Simulation summary

In2Al2BP5 (Cm), -1.2% biaxial strain in the (010) plane / DFT-HSE06 / calculated minimum direct band gap: 1.510 eV / strain-induced change in total energy: 3.692 meV per atom / direction-averaged in-plane stress σip (positive for tension): -2.417 GPa
Sn2TiPbO6 (#99) / DFT-r2SCAN / unit cell dimension a: 3.873 Å / cell parameter along the c axis: 9.091 Å / density: 7.166 g/cc / nearest-neighbor distance averaged over all atoms: 2.035 Å
Nb3VPt8 (#71) / DFT-HSE06 / ΔHf: -0.77 eV atom⁻¹
AgCr4MnSe8 (F-43m), -2.4% biaxial strain in the (001) plane / v2-sregTM / magnetic moment per atom: 1.14 μB/atom
TiSiSe (#129) / DFT-PBEsol / second-order elastic constant C44: 95.75 GPa / VRH Poisson's ratio: 0.209 / longitudinal sound speed in the polycrystalline material: 6.640 km/s / transverse acoustic velocity vT in polycrystalline form: 4.027 km/s / Debye temperature derived from elastic moduli: 528.6 K
Al2TeS4 (#12), +3% shear strain between [010] and [100] / HSE06+D3 / nearest-neighbor distance averaged over all atoms: 2.294 Å / shortest Al–neighbor distance in the first coordination shell: 2.194 Å / longest Al bond length in the first coordination shell: 2.308 Å
WFeRu6 (#123) / DFT-HSE06 (remark: not the ground state; doubtful) / ΔHf: 0.09 eV atom⁻¹
FeCu2Al4 (#160), R3m order with 50% unlike pairs / DFT-PBEsol / V/N: 13.6 Å³/atom
Cu2ZnSnSTe3 (#8) / MACE-MPA-0 (machine-learned potential) (remark: without LO-TO splitting) / highest-frequency Γ mode without LO–TO splitting: 265 cm^-1
ordered In0.2Al0.8Sb0.8As0.2 (#82) / rSCAN / V/N: 28.9 Å³/atom
IrPtSi2 (#26) / DFT-PBEsol / ΔHf: -0.79 eV atom⁻¹
Zr6IrSb2 (#189) / MS-PBEl / DOS within ~0.2 eV of EF: 0.744 states/eV per atom